DFT results

| Crystal | Case | Method | Remark | Vacuum level at the polarization's positive face minus that at its negative face [eV] |
|---|---|---|---|---|
| free-standing (001) slab of polar orthorhombic (Pca21) Hf0.5Zr0.5O2 with 6 cation layers | polar axis ∥ c, alternating Hf/Zr planes, 3 H2O added per face per 26 Å², +/− faces from as-cut P | HSE06 on r²SCAN+rVV10 geometries | not checked against measurements; the film left that phase as it relaxed, and what it became depends on the search; some molecules are loosely bound and turn easily; sensitive to the arrangement of H | 0.87 |
| free-standing (111) slab of polar orthorhombic (Pca21) ZrO2 with 2 cation layers | polar axis: c, substitution: O → 2 F, substitutions per face per cell: 4, cell area: 46 Å², face labels: by as-cut polarization | HSE06 on r²SCAN+rVV10 geometries | not checked against measurements; the film left that phase as it relaxed, and what it became depends on the search; the phase may yet survive in DFT | -0.13 |
| a free-standing (101) film of 8 cation layers cut from polar orthorhombic (Pca21) HfO2 | polar axis c, with 1 × (O added as a peroxide) on each face per 36 Å² cell | r²SCAN+rVV10 | not checked against measurements; it may have no barrier to the lower form; only metastable | -2.94 |